Calculated properties

[a mean-field microkinetic model on optB88-vdW//rev-vdW-DF2 (worse than guessing on published processes)] thermal ALD of rhodium on Rh(111) with Rh(N,N'-dimethylacetamidinate)(CO)2 followed by B2H6, doses: 10 Pa for 2 s then 100 Pa for 10 s, with 5 s purges, Me-amd: N,N'-dimethylacetamidinate (remark: this model missed its lab check; the model has no sink for the precursor's carbon, so any that stays limits growth; saturation is unsure, as dense layers rebuild the surface; unlimited, CVD-like growth from an endless supply of gas, with solid BN favoured): net growth per cycle (GPC) of Rh at 300 °C = 3.5 atoms/nm², net growth per cycle (GPC) of Rh at 400 °C = 37 atoms/nm²